Calculated properties

Crystal	Symmetry	Case	Theory	Remark	Net spin on the atom (in its Voronoi cell) [electrons]
HfZrO4	Pc	Al on Hf's site next to W on Hf's site, polar orthorhombic phase, Hf and Zr in alternate (001) planes, charge -1, spin 1, about C1 symmetry, nucleus: Hf with 7 O at 2.05 to 2.26 Å, 3.54 Å from the atom with the most spin	r2SCAN on HSE06 geometries	-	0.003
HfO2	Pca21	Si on Hf's site next to interstitial H, charge 0, spin 1/2, about C1 symmetry, nucleus: O with 1 Si at 1.64 Å and 2 Hf at 2.19 to 2.21 Å, 1.64 Å from the atom with the most spin	r2SCAN on HSE06 geometries	this charge is never the stable one; the electron may be partly the host's own	0.072